Calculated properties

AlAgTi [P3m1, No. 156]
functional: DFT-PBEsol
elastic tensor component C44: 30.11 GPa
Poisson's ratio (Voigt–Reuss–Hill average): 0.353
polycrystalline longitudinal sound velocity: 5.100 km/s
transverse wave speed c_T in a polycrystalline solid: 2.428 km/s
Debye temperature derived from elastic moduli: 321.2 K

wurtzite ZnTe [P63mc]
functional: MACE-MPA-0 (machine-learned potential)
elastic tensor component C44: 17.80 GPa
Poisson's ratio (Voigt–Reuss–Hill average): 0.306
polycrystalline longitudinal sound velocity: 3.729 km/s
transverse wave speed c_T in a polycrystalline solid: 1.971 km/s
Debye temperature derived from elastic moduli: 211.2 K
experimental value: ZnTe (F-43m): Poisson's ratio 0.31, longitudinal speed of sound 3.8 km/s (298 K), Debye temperature 223 K

CoFe6Mn [P4/mmm, No. 123]
functional: MEAM (force field)
elastic tensor component C44: 126.2 GPa
Poisson's ratio (Voigt–Reuss–Hill average): 0.303
polycrystalline longitudinal sound velocity: 6.018 km/s
transverse wave speed c_T in a polycrystalline solid: 3.198 km/s
Debye temperature derived from elastic moduli: 468.2 K

Al4TeSe2S [P3m1, No. 156]
functional: SevenNet-l3i5+D3(BJ) (machine-learned potential)
elastic tensor component C44: 5.27 GPa
Poisson's ratio (Voigt–Reuss–Hill average): 0.279

CrZrN2 [P4/mmm, No. 123]
functional: PET-OMat-S (machine-learned potential)
elastic tensor component C44: 101.2 GPa
Poisson's ratio (Voigt–Reuss–Hill average): 0.242
polycrystalline longitudinal sound velocity: 7.526 km/s
transverse wave speed c_T in a polycrystalline solid: 4.392 km/s
Debye temperature derived from elastic moduli: 654.0 K

AlGa2P2N [P3m1, No. 156]
functional: MACE-MPA-0 (machine-learned potential)
elastic tensor component C44: 45.13 GPa
Poisson's ratio (Voigt–Reuss–Hill average): 0.291
theoretical Vickers hardness (H_v, empirical model): 7.273 GPa
polycrystalline longitudinal sound velocity: 6.463 km/s
transverse wave speed c_T in a polycrystalline solid: 3.511 km/s
Debye temperature derived from elastic moduli: 452.1 K

Hg4SSe2Te [P3m1, No. 156]
functional: PET-OMAD-S (machine-learned potential)
elastic tensor component C44: 11.20 GPa
Poisson's ratio (Voigt–Reuss–Hill average): 0.376
polycrystalline longitudinal sound velocity: 2.866 km/s
transverse wave speed c_T in a polycrystalline solid: 1.279 km/s
Debye temperature derived from elastic moduli: 139.3 K

In4YSc3N8 [P3m1]
functional: PET-OMat-S (machine-learned potential)
elastic tensor component C44: 42.51 GPa
Poisson's ratio (Voigt–Reuss–Hill average): 0.343
polycrystalline longitudinal sound velocity: 5.795 km/s
transverse wave speed c_T in a polycrystalline solid: 2.833 km/s
Debye temperature derived from elastic moduli: 378.3 K